Calculations on a (001) slab of HgKS [C2/m] (21.3-Å-thick slab) with optB88-vdW yield an ionization energy of 3.37 eV. Calculations on a (11$\bar{2}$0) slab of C$_4$HfSiTi$_2$ [P3m1] (5.0-Å-thick slab) with DFT-PBEsol yield an ionization energy of 3.90 eV. With DFT (r2SCAN), we obtain for a (100) slab of GaNbO$_6$Sr$_2$ [I4/m] (5.5-Å-thick slab) an ionization energy of 5.13 eV. Calculations on a (010) slab of ordered BeHg$_{0.5}$Zn$_{0.5}$Se$_2$ [Cm] (9.7-Å-thick slab) with DFT-PBEsol yield an ionization energy of 5.60 eV. With sX-LDA, we obtain for a (001) slab of GeSi$_5$ [P2/c] (16.4 Å thick hydrogen-passivated film) (remark: doubtful: the cell's symmetry or starting geometry may have kept it from a lower structure) an ionization energy of 5.12 eV. With PBEsol+D3(BJ), we obtain for a (100) slab of Cl$_4$Sr [P$\bar{1}$] (5.1-Å-thick slab) an ionization energy of 7.53 eV. Calculations on a (100) slab of GeO$_6$ScTa [P4$_2$nm] (7.0-Å-thick slab) with DFT (r2SCAN) yield an ionization energy of 7.90 eV. Calculations on a (100) slab of magnesium sulfate [I$\bar{4}$] (5.2-Å-thick slab) with HSEsol yield an ionization energy of 9.50 eV. Calculations on a 2D form of F$_8$MgNi$_3$ [R$\bar{3}$m] (2 monolayers) with vdW-DF yield an ionization energy of 7.38 eV. Calculations on a (010) slab of lanthanum sesquisulfide [C2/m] (6.3-Å-thick slab) with DFT-PBEsol yield an ionization energy of 4.85 eV. Calculations on the (010) surface of MgCdS2 [Pna21] (8.1 Å film) with hybrid DFT (HSE06) yield an ionization energy of 7.04 eV. Calculations on a (010) slab of lithium azide (LiN$_3$) (9.9-Å-thick slab) with r2SCAN+rVV10 yield an ionization energy of 6.06 eV. Calculations on a (010) slab of Cs$_2$LiSb [Cmcm] (13.1-Å-thick slab) with DFT-PBEsol yield an ionization energy of 2.64 eV. With vdW-DF3-opt1, we obtain for a (010) slab of Br$_2$CsFSn [P2$_1$/m] (13.1-Å-thick slab) (remark: doubtful: the cells may differ in a second way, such as a distortion that only some of them made, so their differences needn't come from the stated change) an ionization energy of 5.61 eV. Calculations on a (010) slab of Cu$_2$Na$_2$S$_4$Zr [C2/m] (7.4-Å-thick slab) with HSE12s yield an ionization energy of 5.58 eV. Calculations on a 2D form of indium monosulfide with DFT (r2SCAN) yield an ionization energy of 6.59 eV. With HSE06+D3(BJ), we obtain for a sheet of BiTe2 [C2/m] (3 layers) an ionization energy of 4.74 eV. Calculations on a (110) slab of potassium hexafluoronickelate(IV) [Fm$\bar{3}$m] (11.4-Å-thick slab) with DFT (LDA) yield an ionization energy of 7.97 eV. Calculations on a (010) slab of Cu$_2$SSe$_3$SiZn [Cm] (15.4-Å-thick slab) with DFT-PBEsol yield an ionization energy of 5.30 eV. With r2SCAN+D3(BJ), we obtain for a (100) slab of As$_4$BeMgSn$_2$ [I$\bar{4}$] (8.7-Å-thick slab) an ionization energy of 4.70 eV. With DFT (r2SCAN), we obtain for a (11$\bar{2}$0) slab of La$_2$MgO$_6$Sn [R$\bar{3}$] (5.7-Å-thick slab) an ionization energy of 6.01 eV. Calculations on the (100) surface of CdZn4SSe4 [I-4m2] (4.0 Å film) with DFT (LDA) yield an ionization energy of 5.73 eV. Calculations on the (001) surface of Zr3Al2O [P4132] (5.5 Å film) with DFT (LDA) yield an ionization energy of 3.69 eV. Calculations on a 2D form of CdCl2-type nickel dioxide (3 monolayers) with DFT (LDA) yield an ionization energy of 8.20 eV.